Simulation summary

| formula | system | functional | remark | isotropic ¹⁷⁷Hf hyperfine coupling a [MHz] | axial ¹⁷⁷Hf hyperfine coupling b (A∥ = a + 2b) [MHz] |
|---|---|---|---|---|---|
| monoclinic HfO₂ | Ru interstitial, charge -1, spin 1/2, about C1 symmetry, nucleus: Hf with 7 O at 2.11 to 2.29 Å and 1 Ru at 2.72 Å, 2.72 Å from the atom with the most spin | DD-PBE0 on HSE06 geometries | hardly checked against measurements for such a metal; this charge is never the stable one; the isotropic part lacks core polarization | -6.87 | -0.48 |